DFT results

formula  symmetry  case  functional  remark  result
a-InGaZnO4 model prepared by cooling at 3 K/ps  -  O atom (bonded to 3 In and 1 Ga; 3.63 Å from the defect) at interstitial H (charge -1; as a hydroxyl; nearest metals Ga at 2.4 Å, In at 2.5 Å, Zn at 2.6 Å, In at 2.6 Å and Ga at 3.5 Å)  HSE06 on r2SCAN geometries  such values missed their lab check; a learned potential made the glass; metals trap two of the electrons, and in HSE06 such forms are almost never as stable as charge +1; includes a lasting rearrangement of the glass  quadrupole coupling C_Q of ¹⁷O 2.84 MHz
diamond cubic Si  Fd-3m  B on Si's site next to In on Si's site, charge -1, spin 1/2, about C3v symmetry, nucleus: Si with 3 Si at 2.32 to 2.35 Å and 1 In at 2.56 Å, 4.19 Å from the atom with the most spin, mean of 3 alike  PBEsol on HSE06 geometries  -  net spin on the atom (in its Voronoi cell) 0.019 electrons
gaseous B(NCO)3  -  name: tris(isocyanato)borane  ωB97X-D3(BJ)  -  B-N distance (center to ligand) 1.432 Å; N-B-N angle 120 degrees
α-cristobalite SiO2(101) with 4.9 F per nm², after replacing 2.5 O per nm² by 2 F each  -  removal of one surface atom as SiF4(g), 1.63 nm² cell  HSE06//r2SCAN+rVV10  not checked against measurements; an upper bound  removal energy (at the easiest site found, with any ligands taken from the surface) 5.82 eV
monoclinic HfO2 (P21/c)  -  pinned to the (101) surface mesh of the polar phase at -3% biaxial strain, own lowest-energy film orientation  r2SCAN  not checked against measurements; the monoclinic phase is strongly distorted  energy relative to the polar Pca21 film -26.6 meV per formula unit
gaseous Ta(NH2)3  -  name: triamidotantalum  ωB97X-D3(BJ)  -  zero-point energy 1.974 eV
one Mn atom on free-standing graphene with a single C vacancy, at 4% biaxial tension  -  where it lands  r2SCAN+rVV10  -  Bader charge of Mn 1.09 e; Hirshfeld moment of Mn 2.84 μB; net spin moment 3 μB; shortest Mn-C distance 1.84 Å
single gas-phase pair of neutral Sc and Cs atoms  -  lowest-energy state found, with respect to the isolated atoms  scalar-relativistic LDA  not checked against measurements  interaction energy (0.6 Å apart) 1064.4 eV; interaction energy (0.7 Å apart) 633.7 eV; interaction energy (0.8 Å apart) 405.3 eV; interaction energy (0.9 Å apart) 271.7 eV; interaction energy (1 Å apart) 185.2 eV; interaction energy (1.1 Å apart) 125.1 eV